ZnInGaO4 (R3m), Ge on Zn's site, ordered model, charge +2, no free-carrier scattering, 1e20 defects/cm³ by HSE06 (partly with r2SCAN force constants) + T-matrix and Boltzmann transport (remark: the same calculation in r2SCAN missed its lab check on dopants that give free carriers; the defect's scattering is probably a little low; the real, disordered material conducts heat much less well) → average phonon-defect scattering rate at 0.5 THz due to force-constant changes only 0.024 ns⁻¹, average phonon-defect scattering rate at 1 THz due to force-constant changes only 0.58 ns⁻¹
beta-silicon nitride (P63/m), H_N, Wyckoff 2c N site on the threefold axis, charge state -2, H displaced off the site like an interstitial next to a vacancy, without free-carrier scattering, defect density 1×10^20 cm^-3 by PBEsol (partly with r2SCAN force constants) + T-matrix and Boltzmann transport (remark: the same calculation in r2SCAN missed its lab check on dopants that give free carriers; the defect's scattering is probably a little low; this method makes the pure crystal's conductivity far too high; rough, as an atom is too loosely held to be harmonic) → average phonon-defect scattering rate at 2 THz due to force-constant changes only 2.4 ns⁻¹, average phonon-defect scattering rate at 3 THz due to force-constant changes only 25 ns⁻¹, average phonon-defect scattering rate at 4 THz due to force-constant changes only 160 ns⁻¹, average phonon-defect scattering rate at 6 THz due to force-constant changes only 120 ns⁻¹, average phonon-defect scattering rate at 8 THz due to force-constant changes only 140 ns⁻¹, average phonon-defect scattering rate at 12 THz due to force-constant changes only 140 ns⁻¹
zinc oxide, Mn_Zn, q = +1, S = 4/2, without phonon–carrier scattering, n_def = 1×10²⁰ cm⁻³ by HSE06 (partly with r2SCAN force constants) + T-matrix and Boltzmann transport (remark: the same calculation in r2SCAN missed its lab check on dopants that give free carriers; the defect's scattering is probably a little low; leaves out scattering by the defect's spin or reorientation; from a small supercell, whose images affect the defect strongly) → average phonon-defect scattering rate at 1.5 THz due to force-constant changes only 4.7 ns⁻¹, average phonon-defect scattering rate at 2 THz due to force-constant changes only 20 ns⁻¹, average phonon-defect scattering rate at 3 THz due to force-constant changes only 31 ns⁻¹, average phonon-defect scattering rate at 4 THz due to force-constant changes only 27 ns⁻¹